r2SCAN run on MgHgTe2 (C2/c) finished: formation enthalpy = -0.56 eV/atom
HSE06 run on PbZn4Se5 (I-4m2) finished: formation enthalpy = -0.73 eV/atom
r2SCAN+rVV10 run on HfSn2SSe5 (#156) finished: formation enthalpy = -0.86 eV/atom
LDA run on Zr3Ti3Sn2Ge (P-62m) (remark: doubtful: it includes the strain energy of another functional's geometry) finished: formation enthalpy = -0.65 eV/atom
vdW-DF-C09 run on yttrium lutetium aluminum oxide (YLuAl2O6) (#164) (remark: doubtful: it includes the strain energy of another functional's geometry) finished: formation enthalpy = -3.63 eV/atom
r2SCAN run on MgSn2Se3 (C2/m), C2/m order finished: formation enthalpy = -0.71 eV/atom
PBEsol run on NaMgSbCl6 (#149) finished: formation enthalpy = -1.45 eV/atom
SCAN run on lead tin sulfide (Pb2SnS3) (#71) (remark: doubtful: it includes the strain energy of another functional's geometry) finished: formation enthalpy = -0.55 eV/atom
WC run on Ti2Fe2Rh2AlGa (P-4m2) finished: formation enthalpy = -0.73 eV/atom
PBEsol run on calcium silver germanide (CaAgGe) (#194) finished: formation enthalpy = -0.46 eV/atom
MACE-MPA-0 (machine-learned potential) run on tungsten niobium carbide (W2Nb2C3) (#12) finished: formation enthalpy = -0.31 eV/atom
r2SCAN run on cadmium zinc tin oxide (CdZn3SnO6) (#160) finished: formation enthalpy = -1.51 eV/atom
LDA run on intermetallic AuCu4Ag2In2 (#12) (remark: doubtful: it includes the strain energy of another functional's geometry) finished: formation enthalpy = 0.01 eV/atom
MACE-MPA-0 (machine-learned potential) run on intermetallic Zr2NiPd (#26) finished: formation enthalpy = -0.52 eV/atom
LDA run on Bi3S3O2 (#139) finished: formation enthalpy = -1.02 eV/atom
r2SCAN run on cobalt copper indium antimonide (CoCuInSb) (#10) finished: formation enthalpy = 0.05 eV/atom
HSE06 run on GaB2NSb2 (P3m1) finished: formation enthalpy = 0.18 eV/atom
r2SCAN-L run on intermetallic Ti5In4Ga (#123) (remark: doubtful: it includes the strain energy of another functional's geometry) finished: formation enthalpy = -0.24 eV/atom
r2SCAN run on intermetallic LaPd (#63) finished: formation enthalpy = -0.85 eV/atom; vs measured: formation enthalpy -150 kJ/mol (298 K, high temperature calorimetry)
PBEsol run on manganese germanide (Mn5Ge) (#189) finished: formation enthalpy = -0.07 eV/atom
OFR2 run on ZrRhPdCo (Pmmm) finished: formation enthalpy = -0.53 eV/atom
r2SCAN+D3(BJ) run on Al2ClBr5 (#6) finished: formation enthalpy = -1.37 eV/atom
SOGGA run on C10H10Br6IN2P (C2/m) (remark: doubtful: it includes the strain energy of another functional's geometry) finished: formation enthalpy = -0.13 eV/atom
r2SCAN+rVV10 run on Ti6TeS (#6) finished: formation enthalpy = -0.66 eV/atom
rSCAN run on intermetallic Ni2In (#164) (remark: doubtful: it includes the strain energy of another functional's geometry) finished: formation enthalpy = -0.05 eV/atom
HSE06 run on Zr3TiN (Pm-3m) (remark: doubtful: it includes the strain energy of another functional's geometry) finished: formation enthalpy = -0.76 eV/atom
r2SCAN run on Cd4ZnSe3STe (#5), C2 chemical order, 50% hetero-pairs finished: formation enthalpy = -0.72 eV/atom
mBEEF run on intermetallic Ti3Ru5 (#123) (remark: doubtful: it includes the strain energy of another functional's geometry) finished: formation enthalpy = -0.46 eV/atom
r2SCAN run on SbB7P6As2 (P3m1) finished: formation enthalpy = -0.30 eV/atom
LDA run on W3TiS7Te (#156) (remark: doubtful: it includes the strain energy of another functional's geometry) finished: formation enthalpy = -0.98 eV/atom
WC run on potassium yttrium indium chloride (KYIn2Cl6) (#146), R3 chemical order, 70% hetero-pairs (remark: doubtful: it includes the strain energy of another functional's geometry) finished: formation enthalpy = -1.79 eV/atom
HSE06 run on CoPdNiSi6 (P3m1) (remark: doubtful: it includes the strain energy of another functional's geometry) finished: formation enthalpy = -0.32 eV/atom